Computed values

compound & space group & functional & result \\
\hline
CuPtIrS4 & Imma & r²SCAN + SOC & r2SCAN-calculated gap including spin-orbit effects 0.30 eV \\
IrOsEuSi$_{2}$ & I-4m2 & r²SCAN & CIE 1976 lightness 70; redness (a*) 0.00; b* coordinate in CIELAB colour space 2; colour coordinate C* (CIELAB) 2 \\